We ran mBJ on As substituting for S (site 3 of 4) in Zn3Al2S6 (R3) (1 in 18) and found that its net spin magnetic moment per cell is 1 μ_B and its largest atomic spin magnetic moment is 0.412 μ_B. We ran HSE06 on Al₃In₃N₈Sc₂ (Cm) and found that its computed largest E_g near the Fermi energy is 2.720 eV and its computed energy of the lowest unoccupied state relative to the highest occupied state is 2.720 eV. We ran PET-MAD-S 1.6 (machine-learned potential) on BiSbSeTe₂ (Cm) and found that its E_form is -0.27 eV per atom. When a neutral Ga vacancy (site 2 of 2) in InAlGa2O6 (Cm) (30-atom cell, from the pure elements) is calculated with LDA (remark: doubtful: it includes the strain energy of another functional's geometry), the energy of formation is 9.43 eV. When a neutral O interstitial in SnSb2Te4 (R-3m) (28-atom cell) is calculated with r²SCAN+rVV10, the computed largest E_g near the Fermi energy is 0.371 eV and the computed energy of the lowest unoccupied state relative to the highest occupied state is 0.371 eV. We ran PET-OMAD-S (machine-learned potential) on the neutral Pbᵢ defect in Pb₂S₂SeSn (P3m1) (24-atom supercell, elemental reference states) and found that its energy of formation is 2.81 eV. We ran PBEsol on Cu₃S₃SeTa (R3m) and found that its ε(0) is 7.0. We ran rSCAN on Te substituting for Bi in half-Heusler MgCuBi (F-43m) (1 in 8) and found that its density of electronic states g(E) within roughly 0.4 eV on either side of the Fermi level is 0.183 states/eV per atom. We ran PBEsol on the (010) surface of LiBC5 (Amm2) (3.8 Å film) (remark: doubtful: it includes the strain energy of another functional's geometry) and found that its surface energy per unit area is 3.72 J/m^2. When an α-elemental iron(001) slab (film 8.4 angstroms in thickness) is calculated with PBEsol, the net magnetization is 2.54 μ_B/atom. We ran PBEsol on a neutral H interstitial in marcasite FeS2 (Pnnm) (48-atom cell) and found that its computed largest E_g near the Fermi energy is 0.920 eV and its computed energy of the lowest unoccupied state relative to the highest occupied state is 0.000 eV. We ran r2SCAN on Si₄TaTi (F222) and found that its cell length a is 4.792 Å, its unit-cell edge length b is 8.297 Å and its c-axis lattice parameter is 8.570 Å. We ran MACE-MPA-0+D3(BJ) (machine-learned potential) on a GeO₄Si(010) slab (Cmmm) (film 9.2 angstroms in thickness) and found that its surface energy per unit area is 1.49 J/m^2. We ran HSE06@PBE on the (100) surface of InGa2N3 (Cmc21) (14.9 Å film) and found that its ionisation energy is 6.84 eV. We ran PET-MAD-S 1.6 (machine-learned potential) on a HfS₄Ti(010) slab (Cmmm) (film 12.6 angstroms in thickness) and found that its surface energy per unit area is 0.36 J/m^2. When K₄PdPt (R3̄m) is calculated with PET-MAD-S 1.6 (machine-learned potential), the E_form is 0.03 eV per atom.